Computed values

r2SCAN+rVV10 predicts that As substituting for Ge (next to 3 Ge and 1 Si) in Ge5SiC2 [P3m1] (1 in 20) has a DOS near E_F (about ±0.4 eV) of 0.152 states/eV per atom. DFT-PBE predicts that PdPt2Ni3Ge2Si [Pm] has a DOS near E_F (about ±0.4 eV) of 0.307 states/eV per atom and a formation energy referenced to the Pm phases of Pt3Ni3Ge2Si and Pd3Ni3Ge2Si of -13.09 meV/atom.